revPBE gives the (100) surface of ZrTiN2 (space group Pmmn) (6.2 Å film) a DOS within ~0.2 eV of EF of 0.463 states/eV per atom.